LaBiAl2O6 (I-42m), +1.5% biaxial strain in the (001) plane
functional: GGA-PBE
strain normal to the (001) plane: -1.233 %

LaScIn6 (P4/mmm), +2.4% biaxial strain in the (001) plane
functional: GGA-PBEsol
strain normal to the (001) plane: -1.801 %

chalcopyrite copper indium selenide, +1.5% (001) biaxial strain
functional: GGA-PBEsol
strain normal to the (001) plane: -2.019 %

Sr2BiAsO6 (I4/m), -3% biaxial strain in the (001) plane
functional: GGA-PBE
strain normal to the (001) plane: 2.279 %

tetragonal YIn4N5 (No. 87), +1.5% (001) biaxial strain
functional: r²SCAN
strain normal to the (001) plane: -1.274 %

BaCaNb2O6 (P4/mmm), -1% biaxial strain in the (001) plane
functional: GGA-PBEsol
strain normal to the (001) plane: 0.661 %

tetragonal CoPtAl2 (No. 123), -1% (001) biaxial strain
functional: GGA-PBE
strain normal to the (001) plane: 1.332 %

tetragonal LiCuIn2Te4 (No. 82), +2% (001) biaxial strain
functional: GGA-PBEsol
strain normal to the (001) plane: -2.365 %

tetragonal ordered ZnS0.5Se0.5 (No. 115), +1% (001) biaxial strain
functional: GGA-PBE
strain normal to the (001) plane: -1.150 %

ScCo6InN2 (P4/mmm), -1% biaxial strain in the (001) plane
functional: GGA-PBEsol
strain normal to the (001) plane: 0.775 %

tetragonal ordered KTa0.5Nb0.5O3 (No. 99), -0.8% (001) biaxial strain
functional: GGA-PBE
strain normal to the (001) plane: 1.180 %

tetragonal Ti2RuAl3 (No. 119), -1.2% (001) biaxial strain
functional: GGA-PBEsol
strain normal to the (001) plane: 1.183 %

tetragonal CCOC (Ca2CuO2Cl2) (No. 139), +1% (001) biaxial strain
functional: DFT-LDA
remark: doubtful
strain normal to the (001) plane: -0.945 %

orthorhombic PAsO4 (No. 62), -2.4% (001) biaxial strain
functional: PBE+D3(BJ)
remark: doubtful
strain normal to the (001) plane: 3.780 %

tetragonal hafnium dioxide (HfO2) (No. 137), -1% (001) biaxial strain
functional: GGA-PBEsol
strain normal to the (001) plane: 0.449 %

LaNbO4 (I41/a), +1.5% biaxial strain in the (001) plane
functional: GGA-PBE
strain normal to the (001) plane: -1.302 %

tetragonal HfCoNiSi2 (No. 119), -0.8% (001) biaxial strain
functional: r²SCAN
strain normal to the (001) plane: 0.736 %

tetragonal ordered Sc0.5In0.25Ga0.25N (No. 139), +3% (001) biaxial strain
functional: GGA-PBE
strain normal to the (001) plane: -2.319 %

Ir2Cu (I4/mcm), -2% biaxial strain in the (001) plane
functional: GGA-PBEsol
strain normal to the (001) plane: 2.469 %

stannite-type copper iron tin selenide, +1% (001) biaxial strain
functional: GGA-PBEsol
strain normal to the (001) plane: -1.367 %

tetragonal Au2CuIn (No. 123), +3% (001) biaxial strain
functional: GGA-PBE
strain normal to the (001) plane: -4.736 %

tetragonal TiVO4 (No. 113), +1.5% (001) biaxial strain
functional: GGA-PBEsol
strain normal to the (001) plane: -0.996 %

tetragonal NiCu2Zn (No. 123), +1% (001) biaxial strain
functional: GGA-PBEsol
strain normal to the (001) plane: -1.213 %

tetragonal ordered MnSe0.25Te0.75 (No. 99), +0.5% (001) biaxial strain
functional: rev-vdW-DF2
strain normal to the (001) plane: -0.437 %

tetragonal LaB12Pb (No. 123), -1% (001) biaxial strain
functional: GGA-PBEsol
strain normal to the (001) plane: 0.160 %

IrPtAl2 (P4/mmm), +1% biaxial strain in the (001) plane
functional: GGA-PBE
strain normal to the (001) plane: -1.446 %

rhombohedral BiSb3S2Te4 (No. 160), +1.2% (001) biaxial strain
functional: PBE+D3(BJ)
strain normal to the (001) plane: -1.375 %

Ruddlesden–Popper Sr3Co2O5Cl2, -1% (001) biaxial strain
functional: GGA-PBEsol
strain normal to the (001) plane: 1.583 %

stannite Cu2HgSiTe4, -2.4% (001) biaxial strain
functional: GGA-PBEsol
strain normal to the (001) plane: 3.051 %

cristobalite-type germanium oxide (No. 92), -1.6% (001) biaxial strain
functional: GGA-PBE
strain normal to the (001) plane: 0.833 %

tetragonal ordered In0.25Ga0.25Al0.5N (No. 111), -0.5% (001) biaxial strain
functional: GGA-PBEsol
strain normal to the (001) plane: 0.582 %

tetragonal Cs3CoBr5 (No. 140), +1% (001) biaxial strain
functional: GGA-PBE
strain normal to the (001) plane: -1.013 %